{"formula": "a single V adatom on monolayer WSe2", "xc": "transition-state theory on HSE06//r2SCAN+rVV10 with r2SCAN+rVV10's prefactor", "remark": "the same calculation in r2SCAN+rVV10 missed its lab check on barriers", "rate per path of hopping in the easiest direction (25 °C) [s⁻¹]": 9.4e+08, "rate per path of hopping in the easiest direction (100 °C) [s⁻¹]": 6e+09, "rate per path of hopping in the easiest direction (250 °C) [s⁻¹]": 5e+10, "rate per path of hopping in the easiest direction (400 °C) [s⁻¹]": 1.6e+11}
{"formula": "the gas-phase dissociative ionization e⁻ + TaMeCl4 → TaMeCl3⁺ + Cl + 2 e⁻", "xc": "CCSD(T)//ωB97X-D3(BJ)", "remark": "not checked against measurements", "thermochemical threshold energy at 0 K [eV]": 10.65}
{"formula": "bulk diffusion of oxygen in bcc tantalum", "xc": "DFT (PBEsol)", "remark": "the same calculation in r2SCAN missed its lab check", "energy of the substitutional O above the most stable state of O there [eV]": 2.11, "energy of the interstitial O above the most stable state of O there [eV]": 0.00}
{"formula": "reaction of aqueous OH⁻ with Si(SiH₃)₃-Cl (a cluster model of Si after halogen etching) that breaks the Si-Cl bond", "case": "explicit solvation by 2 extra waters, 1 molar etchant, direct channel, not via an adduct", "xc": "r2SCAN-D4/SMD//B3LYP-D4", "remark": "this method missed its lab check; the change with temperature is unreliable; rough, as its top isn't a saddle", "log10 of the Eyring rate per bond in s⁻¹ (80 °C, 1 mol/L of etchant)": 6.5}